First-principles data

HSE06 ΔSCF on r2SCAN geometries predicts that the metal atom (of those within 4 Å) whose 1s level changes most at interstitial H (charge +1) in amorphous indium gallium zinc oxide with an atomic ratio of In:Ga:Zn = 2:1:2 (remark: not checked against measurements; a learned potential made the glass; some sites include a lasting rearrangement of the glass) has a 1σ spread of the In 3d core-level binding-energy shift over 12 sites where that atom is In of 0.26 eV.
HSE06 ΔSCF on r2SCAN geometries gives the nearest metal to an H on metal at an O vacancy holding two H (charge +2) in amorphous indium gallium zinc oxide with an atomic ratio of In:Ga:Zn = 4:1:1 (remark: not checked against measurements; a learned potential made the glass; some sites aren't minima in HSE06; some sites include a lasting rearrangement of the glass) a 1σ spread of the In 3d core-level binding-energy shift over 6 sites where that atom is In of 0.19 eV.
LAK ΔSCF on r2SCAN geometries predicts that a metal with a share of the trapped electrons at an O vacancy holding one H (charge -1; with two electrons trapped on metals) in amorphous InGaZnO4 (remark: not checked against measurements; a learned potential made the glass; most sites may ionize in a larger cell; some sites aren't minima in HSE06; some sites include a lasting rearrangement of the glass; most sites are probably less stable than at charge +1) has a 1σ spread of the In 3d core-level binding-energy shift over 50 sites where that atom is In of 0.33 eV.